Q: What does DFT-r2SCAN give for orthorhombic Sr3AgF7 [Cmcm]?
A: The ω_max is 389 cm⁻¹, the frequency of the uppermost LO branch as q → 0 is 389 cm⁻¹, the first moment of the normalized phonon density of states is 197 cm⁻¹, the Debye temperature θD from the average phonon frequency is 378 K, the widest gap in the phonon density of states is 0 cm⁻¹ and the zero-point energy (ZPE) is 36.7 meV/atom.

Task: estimate the DFT-r2SCAN result for tetragonal CuAlGeS4 [I-4].
Answer: ω_max 468 cm⁻¹, frequency of the uppermost LO branch as q → 0 468 cm⁻¹, first moment of the normalized phonon density of states 246 cm⁻¹, Debye temperature θD from the average phonon frequency 471 K, widest gap in the phonon density of states 38 cm⁻¹ and zero-point energy (ZPE) 45.7 meV/atom

Task: estimate the r2SCAN+U result for Ti4O5 [I4/m].
Answer: ω_max 657 cm⁻¹, frequency of the uppermost LO branch as q → 0 657 cm⁻¹, first moment of the normalized phonon density of states 361 cm⁻¹, Debye temperature θD from the average phonon frequency 692 K, widest gap in the phonon density of states 17 cm⁻¹ and zero-point energy (ZPE) 67.1 meV/atom

Task: estimate the r2SCAN+U result for rhombohedral Sr2CoReO6 [R-3] (remark: may be too low, without LO-TO splitting).
Answer: ω_max 807 cm⁻¹

Q: What does DFT-r2SCAN give for MgP2O6 [C2/c]?
A: The ω_max is 1386 cm⁻¹, the frequency of the uppermost LO branch as q → 0 is 1379 cm⁻¹, the first moment of the normalized phonon density of states is 540 cm⁻¹, the Debye temperature θD from the average phonon frequency is 1036 K, the widest gap in the phonon density of states is 112 cm⁻¹ and the zero-point energy (ZPE) is 100.5 meV/atom.

Q: What does DFT-r2SCAN give for tetragonal SrNb5O8 [P4/m] (remark: may be too low, without LO-TO splitting)?
A: The ω_max is 675 cm⁻¹.

Q: What does DFT-r2SCAN give for Sc4TiN5 [I4/mmm]?
A: The ω_max is 674 cm⁻¹, the first moment of the normalized phonon density of states is 387 cm⁻¹, the Debye temperature θD from the average phonon frequency is 742 K, the widest gap in the phonon density of states is 0 cm⁻¹, the zero-point energy (ZPE) is 71.9 meV/atom and the cv at 298 K is 0.624 kJ/(kg K).

Task: estimate the DFT-r2SCAN result for Na3RuO4 [C2/m].
Answer: ω_max 716 cm⁻¹, first moment of the normalized phonon density of states 325 cm⁻¹, Debye temperature θD from the average phonon frequency 624 K, widest gap in the phonon density of states 11 cm⁻¹, zero-point energy (ZPE) 60.5 meV/atom and cv at 298 K 0.682 kJ/(kg K)